Computed values

TiO2:Sn (rutile, 7 Sn_Ti in 8 f.u.), one quasi-random cell, stress-free, space group Immm, the ideal rutile cell's axes a ≤ b / GGA-PBEsol (remark: the same calculation in PBEsol on the r2SCAN+rVV10 structure missed its lab check) / ε_∞ along a: 4.74 / high-frequency relative permittivity ε_∞ in the b direction: 4.74 / optical dielectric constant along the c axis: 5.26